| formula | space group | case | functional | result | lab value |
|---|---|---|---|---|---|
| AgNdCl4 | I41/a | (121) face | r²SCAN+rVV10 | surface energy 0.4 J/m² | - |
| SiTe2 | I-4 | - | DFT (r2SCAN) | density 3.20 g/cm³; energy above competing phases 31 meV/atom; cohesive energy 3.14 eV/atom | SiTe2 (CdI2 type, P-3m1): density 4.39 g/cm³ (pycnometry) |
| Ru2Ca9O9 | I4/mmm | - | DFT (r2SCAN) | volume 14 Å³ per atom | - |
| KTlI4 | I4mm | - | hybrid DFT (HSE06) | theoretical least direct gap 2.15 eV | - |